compound; space group; theory; E_f [eV per atom]
PdInIrO6; P-31c; r²SCAN; -0.9